Calculated properties

Compound	Symmetry	Theory	Remark	Result
rhombohedral Y₂O₃	R-3c, rhombohedral	r²SCAN	-	field gradient Vzz (Y) 5.33 ×10²¹ V/m²; field gradient's asymmetry (Y) 0.00; field gradient Vzz (O) -0.79 ×10²¹ V/m²; field gradient's asymmetry (O) 0.30; quadrupole coupling size (O) 0.491 MHz; highest NQR line (O) 0.145 MHz
BaCuSnSb	Cmcm	r²SCAN+rVV10	metallic, and in good metals electrons carry most of the heat	bulk over shear modulus 1.95; longitudinal sound speed 3.67 km/s; transverse sound speed 2.02 km/s; mean sound speed 2.26 km/s; Debye temperature 224 K; minimum lattice thermal conductivity 0.48 W/(m K)
monoclinic LiSrInAs₂	C2/m, monoclinic	r²SCAN+rVV10	-	field gradient Vzz (Li) 0.08 ×10²¹ V/m²; field gradient's asymmetry (Li) 0.43; quadrupole coupling size (Li) 0.077 MHz; highest NQR line (Li) 0.040 MHz; field gradient Vzz (Sr) -7.17 ×10²¹ V/m²; field gradient's asymmetry (Sr) 0.60
tetragonal TaCo₂Ru	P4/mmm, tetragonal	r²SCAN	-	nearest neighbours (Co–Ru) 2.64 Å; nearest neighbours (Ta–Co) 2.64 Å